First-principles data

conversion of [Co(H₂O)₆]²⁺ to dissolved [Co(C₆H₄O₂)(H₂O)₄] in water with uptake of one C₆H₄O₂²⁻ and loss of 2 H₂O, ligand, in any protonation state: catecholate by ωB97M-V/SMD//B3LYP-D4 with 12 explicit outer waters (remark: this method missed its lab check; the method's mean absolute error on like measurements is 1.8 log units) => log10 of the binding constant at 25 °C 16.3, standard Gibbs energy of reaction at 25 °C -93.1 kJ/mol
anation of [Al(H₂O)₆]³⁺ by NO₂⁻ in aqueous medium to yield [Al(NO₂)(H₂O)₅]²⁺ and H₂O, ligand, in any protonation state: nitrite by LC-ωPBE-D3(BJ)/SMD//B3LYP-D4 with no outer waters (remark: the same calculation in ωB97M-V/SMD missed its lab check; the method's mean absolute error on like measurements is 8.8 log units) => log10 of the binding constant at 25 °C 6.6
anation of [In(H₂O)₆]³⁺ by H₂PO₄⁻ in aqueous medium to yield [In(H₂PO₄)(H₂O)₅]²⁺ and H₂O, ligand, in any protonation state: phosphate by ωB97M-V/SMD//B3LYP-D4 with no outer waters (remark: this method missed its lab check; the method's mean absolute error on like measurements is 8.1 log units) => log10 of the binding constant at 25 °C 9.4, standard Gibbs energy of reaction at 25 °C -53.9 kJ/mol
the aqueous equilibrium [Ru(H2O)6]³⁺ + C3H5O3⁻ ⇌ [Ru(C3H5O3)(H2O)4]²⁺ + 2 H2O, ligand, in any protonation state: L-lactate by ωB97M-V/C-PCM//B3LYP-D4 with no outer waters (remark: the same calculation in ωB97M-V/SMD missed its lab check) => log10 of the binding constant at 25 °C 22.1
aqueous equilibrium [Al(SO4)(H2O)5]⁺ + SO4²⁻ ⇌ [Al(SO4)2(H2O)4]⁻ + H2O, ligand, in any protonation state: sulfate by PBE0-D3(BJ)/SMD//B3LYP-D4 with no outer waters (remark: the same calculation in ωB97M-V/SMD missed its lab check; the method's mean absolute error on like measurements is 8.8 log units) => log10 of the binding constant at 25 °C 14.3
formation of [Co(C₅H₅N)(H₂O)₅]²⁺ from [Co(H₂O)₆]²⁺ and C₅H₅N in aqueous solution with release of H₂O, ligand, in any protonation state: pyridine by ωB97M-V/SMD//B3LYP-D4 with no outer waters (remark: this method missed its lab check; the method's mean absolute error on like measurements is 8.1 log units) => log10 of the binding constant at 25 °C 2.0, standard Gibbs energy of reaction at 25 °C -11.2 kJ/mol
binding of the C₃H₃N₂⁻ anion to [Zn(H₂O)₆]²⁺ yielding [Zn(C₃H₄N₂)(OH)(H₂O)₃]⁺ + 2 H₂O in water, ligand, in any protonation state: imidazole by ωB97M-V/SMD//B3LYP-D4 with 12 explicit outer waters (remark: this method missed its lab check; the method's mean absolute error on like measurements is 1.8 log units) => log10 of the binding constant at 25 °C 11.7, standard Gibbs energy of reaction at 25 °C -66.5 kJ/mol
reaction [CrCl₂(H₂O)₄]⁺ + Cl⁻ ⇌ [CrCl₃(H₂O)₃] + H₂O in aqueous solution by PBE0-D3(BJ)/SMD//B3LYP-D4 with 12 explicit outer waters (remark: the same calculation in ωB97M-V/SMD missed its lab check; the method's mean absolute error on like measurements is 2.2 log units) => log10 of the binding constant at 25 °C -3.0
formation of [Fe(C₃H₄N₂)(H₂O)₅]²⁺ from [Fe(H₂O)₆]²⁺ and C₃H₄N₂ in aqueous solution with release of H₂O, ligand, in any protonation state: pyrazole by ωB97M-V/SMD//B3LYP-D4 with 12 explicit outer waters (remark: this method missed its lab check; the method's mean absolute error on like measurements is 1.8 log units) => log10 of the binding constant at 25 °C 2.6, standard Gibbs energy of reaction at 25 °C -15.1 kJ/mol
formation of [Fe(NH₂OH)₂(H₂O)₄]²⁺ from [Fe(NH₂OH)(H₂O)₅]²⁺ and NH₂OH in aqueous solution with release of H₂O, ligand, in any protonation state: hydroxylamine by r2SCAN-D4/SMD//B3LYP-D4 with 12 explicit outer waters (remark: the same calculation in ωB97M-V/SMD missed its lab check; the method's mean absolute error on like measurements is 1.9 log units) => log10 of the binding constant at 25 °C 0.3
[Sc(H₂O)₇]³⁺(aq) + NH₂OH(aq) ⇌ [Sc(NH₂OH)(H₂O)₆]³⁺(aq) + H₂O, ligand, in any protonation state: hydroxylamine by ωB97M-V/SMD//B3LYP-D4 with no outer waters (remark: this method missed its lab check; the method's mean absolute error on like measurements is 8.1 log units) => log10 of the binding constant at 25 °C 4.2, standard Gibbs energy of reaction at 25 °C -24.1 kJ/mol
[Ce(H₂O)₈]³⁺(aq) + C₆H₄O₂²⁻(aq) ⇌ [Ce(C₆H₄O₂)(H₂O)₆]⁺(aq) + 2 H₂O, ligand, in any protonation state: catecholate by ωB97M-V/SMD//B3LYP-D4 with 12 explicit outer waters (remark: this method missed its lab check; the method's mean absolute error on like measurements is 1.8 log units) => log10 of the binding constant at 25 °C 14.2, standard Gibbs energy of reaction at 25 °C -80.8 kJ/mol
conversion of [Sr(H₂O)₉]²⁺ to dissolved [Sr(C₆H₄O₂)(H₂O)₆] in water with uptake of one C₆H₄O₂²⁻ and loss of 3 H₂O, ligand, in any protonation state: catecholate by PBE0-D3(BJ)/SMD//B3LYP-D4 with no outer waters (remark: the same calculation in ωB97M-V/SMD missed its lab check; the method's mean absolute error on like measurements is 8.8 log units) => log10 of the binding constant at 25 °C 14.3
anation of [Bi(H₂O)₈]³⁺ by C₆H₄N₃⁻ in aqueous medium to yield [Bi(C₆H₅N₃)(OH)(H₂O)₆]²⁺ and H₂O, ligand, in any protonation state: benzotriazole by r2SCAN-D4/SMD//B3LYP-D4 with 12 explicit outer waters (remark: the same calculation in ωB97M-V/SMD missed its lab check; the method's mean absolute error on like measurements is 1.9 log units) => log10 of the binding constant at 25 °C 4.5
[In(NH₃)₃(H₂O)₃]³⁺(aq) + NH₃(aq) ⇌ [In(NH₃)₄(H₂O)₂]³⁺(aq) + H₂O by r2SCAN-D4/SMD//B3LYP-D4 with 12 explicit outer waters (remark: the same calculation in ωB97M-V/SMD missed its lab check; the method's mean absolute error on like measurements is 1.9 log units) => log10 of the binding constant at 25 °C 3.5
formation of [Mg(NH₂OH)(H₂O)₅]²⁺ from [Mg(H₂O)₆]²⁺ and NH₂OH in aqueous solution with release of H₂O, ligand, in any protonation state: hydroxylamine by PBE0-D3(BJ)/SMD//B3LYP-D4 with 12 explicit outer waters (remark: the same calculation in ωB97M-V/SMD missed its lab check; the method's mean absolute error on like measurements is 2.2 log units) => log10 of the binding constant at 25 °C 0.6
aqueous equilibrium [Al(C2O4)2(H2O)2]⁻ + C2O4²⁻ ⇌ [Al(C2O4)3]³⁻ + 2 H2O, ligand, in any protonation state: oxalate by ωB97M-V/SMD//B3LYP-D4 with 12 explicit outer waters (remark: this method missed its lab check; the method's mean absolute error on like measurements is 1.8 log units) => log10 of the binding constant at 25 °C 3.5, standard Gibbs energy of reaction at 25 °C -20.2 kJ/mol
reaction [Ag(H₂O)₅]⁺ + NH₃ ⇌ [Ag(NH₃)(H₂O)₃]⁺ + 2 H₂O in water by PBE0-D3(BJ)/SMD//B3LYP-D4 with no outer waters (remark: the same calculation in ωB97M-V/SMD missed its lab check; the method's mean absolute error on like measurements is 8.8 log units; a structure keeps a stray imaginary mode) => log10 of the binding constant at 25 °C 7.9
[Al(H₂O)₆]³⁺(aq) + C₄H₅NO₄²⁻(aq) ⇌ [Al(C₄H₅NO₄)(H₂O)₃]⁺(aq) + 3 H₂O, ligand, in any protonation state: L-aspartate by PBE0-D3(BJ)/SMD//B3LYP-D4 with 12 explicit outer waters (remark: the same calculation in ωB97M-V/SMD missed its lab check; the method's mean absolute error on like measurements is 2.2 log units) => log10 of the binding constant at 25 °C 14.5
formation of [Mn(NH₃)₅(H₂O)]²⁺ from [Mn(NH₃)₄(H₂O)₂]²⁺ and NH₃ in aqueous solution with release of H₂O by r2SCAN-D4/SMD//B3LYP-D4 with no outer waters (remark: the same calculation in ωB97M-V/SMD missed its lab check; the method's mean absolute error on like measurements is 8.8 log units) => log10 of the binding constant at 25 °C 2.4
anation of [Cr(H₂O)₆]³⁺ by C₃H₃N₂⁻ in aqueous medium to yield [Cr(C₃H₄N₂)(OH)(H₂O)₄]²⁺ and H₂O, ligand, in any protonation state: pyrazole by ωB97M-V/C-PCM//B3LYP-D4 with no outer waters (remark: the same calculation in ωB97M-V/SMD missed its lab check) => log10 of the binding constant at 25 °C 37.2
aqueous equilibrium [Zn(H2O)6]²⁺ + P2O7⁴⁻ ⇌ [Zn(P2O7)(H2O)4]²⁻ + 2 H2O, ligand, in any protonation state: pyrophosphate by ωB97M-V/SMD//B3LYP-D4 with no outer waters (remark: this method missed its lab check; the method's mean absolute error on like measurements is 8.1 log units) => log10 of the binding constant at 25 °C 27.2, standard Gibbs energy of reaction at 25 °C -155.5 kJ/mol
[Cr(H₂O)₆]³⁺(aq) + C₂O₄²⁻(aq) ⇌ [Cr(C₂O₄)(H₂O)₄]⁺(aq) + 2 H₂O, ligand, in any protonation state: oxalate by PBE0-D3(BJ)/SMD//B3LYP-D4 with 12 explicit outer waters (remark: the same calculation in ωB97M-V/SMD missed its lab check; the method's mean absolute error on like measurements is 2.2 log units) => log10 of the binding constant at 25 °C 12.0
aqueous-phase ligand exchange [Ni(H₂O)₆]²⁺ + C₆H₅O⁻ → [Ni(C₆H₅O)(H₂O)₅]⁺ + H₂O, ligand, in any protonation state: phenolate by ωB97M-V/SMD//B3LYP-D4 with no outer waters (remark: this method missed its lab check; the method's mean absolute error on like measurements is 8.1 log units) => log10 of the binding constant at 25 °C 8.1, standard Gibbs energy of reaction at 25 °C -46.3 kJ/mol
[Mn(H₂O)₆]³⁺(aq) + Cl⁻(aq) ⇌ [MnCl(H₂O)₅]²⁺(aq) + H₂O by ωB97M-V/SMD//B3LYP-D4 with no outer waters (remark: this method missed its lab check; the method's mean absolute error on like measurements is 8.1 log units) => log10 of the binding constant at 25 °C 16.2, standard Gibbs energy of reaction at 25 °C -92.5 kJ/mol
aqueous equilibrium [CeF5(H2O)2]⁻ + F⁻ ⇌ [CeF6]²⁻ + 2 H2O by ωB97M-V/SMD//B3LYP-D4 with 12 explicit outer waters (remark: this method missed its lab check; the method's mean absolute error on like measurements is 1.8 log units) => log10 of the binding constant at 25 °C -0.4, standard Gibbs energy of reaction at 25 °C 2.1 kJ/mol
formation of [Co(CH₅N)(H₂O)₅]²⁺ from [Co(H₂O)₆]²⁺ and CH₅N in aqueous solution with release of H₂O, ligand, in any protonation state: methylamine by r2SCAN-D4/SMD//B3LYP-D4 with no outer waters (remark: the same calculation in ωB97M-V/SMD missed its lab check; the method's mean absolute error on like measurements is 8.8 log units) => log10 of the binding constant at 25 °C 3.7
[In(C₂H₃N₃)(H₂O)₅]³⁺(aq) + C₂H₃N₃(aq) ⇌ [In(C₂H₃N₃)₂(H₂O)₄]³⁺(aq) + H₂O, ligand, in any protonation state: 1,2,4-triazole by PBE0-D3(BJ)/SMD//B3LYP-D4 with 12 explicit outer waters (remark: the same calculation in ωB97M-V/SMD missed its lab check; the method's mean absolute error on like measurements is 2.2 log units; a structure keeps a stray imaginary mode) => log10 of the binding constant at 25 °C 0.9
[In(H₂O)₆]³⁺(aq) + C₂H₃N₃(aq) ⇌ [In(C₂H₃N₃)(H₂O)₅]³⁺(aq) + H₂O, ligand, in any protonation state: 1,2,4-triazole by r2SCAN-D4/SMD//B3LYP-D4 with no outer waters (remark: the same calculation in ωB97M-V/SMD missed its lab check; the method's mean absolute error on like measurements is 8.8 log units) => log10 of the binding constant at 25 °C 1.3
anation of [Au(H₂O)₄]³⁺ by C₆H₄N₃⁻ in aqueous medium to yield [Au(C₆H₅N₃)(OH)(H₂O)₂]²⁺ and H₂O, ligand, in any protonation state: benzotriazole by PBE0-D3(BJ)/SMD//B3LYP-D4 with 12 explicit outer waters (remark: the same calculation in ωB97M-V/SMD missed its lab check; the method's mean absolute error on like measurements is 2.2 log units) => log10 of the binding constant at 25 °C 18.6
complexation equilibrium [RhCl₄(H₂O)₂]⁻(aq) + Cl⁻(aq) ⇌ [RhCl₅(H₂O)]²⁻(aq) + H₂O by PBE0-D3(BJ)/SMD//B3LYP-D4 with no outer waters (remark: the same calculation in ωB97M-V/SMD missed its lab check; the method's mean absolute error on like measurements is 8.8 log units) => log10 of the binding constant at 25 °C 3.3
aqueous complexation reaction [Ru(H₂O)₆]³⁺ + C₅H₁₀NO₂S⁻ = [Ru(C₅H₁₀NO₂S)(H₂O)₃]²⁺ + 3 H₂O, ligand, in any protonation state: L-methioninate by PBE0-D3(BJ)/SMD//B3LYP-D4 with no outer waters (remark: the same calculation in ωB97M-V/SMD missed its lab check; the method's mean absolute error on like measurements is 8.8 log units) => log10 of the binding constant at 25 °C 41.9